Simulation summary

SCAN0 run on rhombohedral ordered IrAsTe0.75Se0.25 (No. 146) (remark: doubtful: it includes the strain energy of another functional's geometry) finished: energy of mixing from IrAsTe and IrAsSe in the P213 structure = 21.42 meV/atom